Calculated properties

Compound; Symmetry; Case; Theory; Remark; Result
Hg₇Se₆Te; R3m; -; Stillinger-Weber (force field); -; compression modulus 49 GPa
Cd₂ZnSeTe₂; Cm; -; rev-vdW-DF2; -; theoretical energy gap 0.50 eV
TeAsCl; P63mc; +1.2% uniaxial strain along [1-100]; r2SCAN+D3(BJ); -; atomic volume 26.9 Å³/atom
Mg₈Cu₂AlZn; P422; +0.5% [001] uniaxial strain; DFT-PBEsol; without LO-TO splitting; highest phonon wavenumber at q = 0 (without LO–TO splitting) 302 cm-1
NaRbTe; F4̄3m; -; r2SCAN+rVV10; -; conduction-band effective mass 0.28 mₑ
MgCd3STe3; Pm; -; DFT-r2SCAN; -; atomic volume 32.1 Å³/atom
TaNbZn2; P4/mmm; -; DFT-r2SCAN; -; atomic volume 15.8 Å³/atom
SrSnSO₆; P312; -; DFT-r2SCAN; doubtful; hole effective mass (harmonic mean over directions) 4.586 mₑ
NbWTi₂C₄; R3m; -; DFT-PBEsol; -; theoretical energy gap 0.00 eV
HfRhPt; Imm2; -; LDA (VWN); -; "density of states within about 0.2 eV of the Fermi energy 0.945 states/eV per atom; ⟨vF⟩ 2.896 10⁵ m/s"
MoRhCu₂; P4/mmm; -; DFT-r2SCAN; -; "resistivity–mean free path product in the basal plane 5.684 10⁻¹⁶ Ω m²; ρλ figure of merit for c-axis transport 10.01 10⁻¹⁶ Ω m²"
HgGa4Sb4S; R3m; on the lattice of HgIn4Sb4S; DFT-PBEsol; without LO-TO splitting; highest phonon wavenumber at q = 0 (without LO–TO splitting) 276 cm-1